Within r2SCAN, the 18 non-hydroxyl O atoms (those within 4 Å of the defect) at an O vacancy holding two H (charge +2; as one H on metal and a hydroxyl; the missing O was bonded to 3 In and 1 Ga; nearest metals In at 2.1 Å, In at 2.2 Å, Ga at 2.3 Å, In at 2.4 Å and Ga at 3.4 Å) in amorphous InGaZnO4 (a-InGaZnO4) (remark: not checked against measurements; a learned potential made the glass; without the cell's charged background, about 0.2 eV higher per unit of positive charge) is found to have a mean initial-state O 1s binding-energy shift (relative to the same atoms without the defect) of 0.07 eV.